{"formula": "L21 GaNbRu2", "xc": "r2SCAN", "formation enthalpy [eV/atom]": -0.58}
{"formula": "VKCsF7", "sg": "Cmme, No. 67", "xc": "r²SCAN+U", "mass of F2 liberated in step 1 per unit mass of starting material [%]": 5.3}
{"formula": "CdMgRb2H6", "sg": "Fm-3m, No. 225", "xc": "r2SCAN", "net spin moment [Bohr magnetons per atom]": 0.00}
{"formula": "NiMnI4", "sg": "Imma", "xc": "r²SCAN+U", "maximum local moment m_max [μ_B]": 4.62, "magnetization [T]": 0.00, "energy advantage of parallel spin alignment over the best alternative arrangement [meV per magnetic atom]": -5}
{"formula": "NaYF4", "sg": "I41/amd", "xc": "r2SCAN", "compression modulus [GPa]": 77}
{"formula": "CdF2", "sg": "P-3m1", "xc": "r²SCAN+rVV10", "G-modulus [GPa]": 19, "Young's modulus [GPa]": 49, "measured": "CdF2 (Fm-3m): shear modulus = 33 GPa"}
{"formula": "delafossite AlAgO2", "sg": "R-3m, No. 166", "xc": "r²SCAN+rVV10", "G-modulus [GPa]": 63, "Young's modulus [GPa]": 169}
{"formula": "PrBe2Si2", "sg": "I4/mmm", "xc": "PBE", "G-modulus [GPa]": 32.8, "Young's modulus [GPa]": 88}
{"formula": "K2V7O11", "sg": "C2", "xc": "r²SCAN+U", "mass density [g/cc]": 4.28, "energy relative to the most stable decomposition products [meV atom⁻¹]": 19}
{"formula": "ZnCuYP2", "sg": "P3m1, No. 156", "xc": "HSE06", "computed band gap Eg [eV]": 0.49}
{"formula": "ZnPt3W", "sg": "Imm2, No. 44", "case": "NSP calculation", "xc": "r2SCAN", "mass density [g/cc]": 18.50, "energy of cohesion [eV/atom]": 5.65, "density of states at the Fermi energy [per eV per atom]": 0.39}
{"formula": "Al2CuNaTe4", "sg": "I-4, No. 82", "xc": "HSEsol", "net spin moment [Bohr magnetons per atom]": 0.00}